- gas-phase electron-impact dissociative ionization e + MgClBr → MgBr⁺ + Cl + 2e: B2GP-PLYP-D3(BJ)//ωB97X-D3(BJ) (remark: not checked against measurements) thermochemical threshold E_th(0 K) 12.27 eV